F₂O₃Pt₂ (space group No. 15) / HSE06 hybrid DFT / calculated bandgap 1.2 eV
BiBr2Cl (space group C2/m), (001) surface / r2SCAN+rVV10 / EA (semi-local DFT) 4.23 eV / ionization potential (semilocal DFT) 7.33 eV
SiC: 4H-SiC with 3 C, 1 P and 1 H added, and 1 Si removed, in charge state +1, structure 12444f / PBEsol / net change in energy since the start 0.96 eV
KHgBi (space group P63/mmc), (0001) surface / r2SCAN+rVV10 / γ_surf 0.3 J/m^2